When an unsupported 4-cation-layer (011) slab cleaved from ferroelectric o-Hf₀.₅Zr₀.₅O₂ (Pca21) (Ps along c, interleaved Hf and Zr atomic layers, each surface carrying 3 H₂O and the positive one donating 1 H⁺ to the negative one, counts per 37 Å² cell) is calculated with r²SCAN+rVV10 (remark: not checked against measurements), the average metal–oxygen bond distance for O bonded to 3 cations at the negatively poled surface is 2.09 Å, the mean Bader charge on O atoms coordinated to 3 cations on the negatively poled surface is -1.30 e, the mean bond distance of OH with 1 neighboring cation at the surface with negative polarization charge is 2.14 Å, the ⟨q_Bader⟩ for OH coordinated by 1 cation on the negative polar face is -0.68 e, the mean bond distance to the cations for 2-coordinate OH on the negatively polarised face is 2.23 Å and the mean q_Bader of OH bound to 2 cations (P− surface) is -0.71 e.
We ran r²SCAN+rVV10 on a t-ZrO₂ (101) slab in vacuum (P42/nmc, 3 cation layers) (Miller indices referred to a 3.6 × 3.6 × 5.2 Å cell, 4 H₂O adsorbed per 45 Å² surface cell on each side) (remark: not checked against measurements) and found that its ⟨M–O⟩ bond length of 3-coordinated surface O atoms is 2.08 Å, its average net atomic charge (Bader) of surface oxygen with 3 cation neighbors is -1.29 e, its ⟨M–O⟩ bond length of 4-coordinated surface O atoms is 2.25 Å, its average net atomic charge (Bader) of surface oxygen with 4 cation neighbors is -1.33 e, its avg. M–OH bond length (surface OH, bound to 1 cation) is 2.13 Å and its mean Bader charge of surface μ_1-OH is -0.70 e.
When a free-standing (111) film of 5 cation layers cut from polar orthorhombic (Pca21) HfO2 (polar axis c, with 4 H2O taken up on each face per 45 Å² cell) is calculated with r²SCAN+rVV10 (remark: not checked against measurements), the average metal–oxygen bond distance for O bonded to 3 cations at the negatively poled surface is 2.10 Å, the mean Bader charge on O atoms coordinated to 3 cations on the negatively poled surface is -1.31 e, the average metal–oxygen bond distance for O bonded to 4 cations at the negatively poled surface is 2.18 Å, the mean Bader charge on O atoms coordinated to 4 cations on the negatively poled surface is -1.34 e, the mean bond distance of OH with 1 neighboring cation at the surface with negative polarization charge is 2.06 Å and the ⟨q_Bader⟩ for OH coordinated by 1 cation on the negative polar face is -0.66 e.
When an unsupported (-201) thin film of β-phase (C2/m) Ga₂O₃ with a thickness of 2 cation layers (indexed with a = 12.2 Å, b = 3.0 Å, c = 5.8 Å, no adsorbates) is calculated with r²SCAN+rVV10 (remark: not checked against measurements; the film left that phase as it relaxed, and what it became depends on the search), the mean bond distance from O to its 3 nearest-neighbor cations at the surface where the vacuum level is lower is 1.92 Å and the mean Bader charge on O atoms coordinated by 3 cations on the lower-vacuum-level face is -1.27 e.
We ran r²SCAN+rVV10 on a free-standing (100) film of 5 cation layers cut from body-centred tetragonal (P42/mnm) ZnO (indexed with a = 5.5 Å, b = 5.5 Å, c = 3.3 Å, no adsorbates) (remark: not checked against measurements) and found that its ⟨M–O⟩ bond length of 3-coordinated surface O atoms is 1.88 Å, its average net atomic charge (Bader) of surface oxygen with 3 cation neighbors is -1.23 e, its ⟨M–O⟩ bond length of 4-coordinated surface O atoms is 1.97 Å and its average net atomic charge (Bader) of surface oxygen with 4 cation neighbors is -1.26 e.
We ran r²SCAN+rVV10 on a free-standing (111) film of 5 cation layers cut from cubic (fluorite, Fm-3m) CeO2 (bare) (remark: not checked against measurements) and found that its ⟨M–O⟩ bond length of 3-coordinated surface O atoms is 2.34 Å and its ⟨M–O⟩ bond length of 4-coordinated surface O atoms is 2.34 Å.